compound & symmetry & functional & atomic volume [Å³ per atom] \\
\hline
MoCo & P4/mmm, no. 123 & HSE06 hybrid DFT & 12.4 \\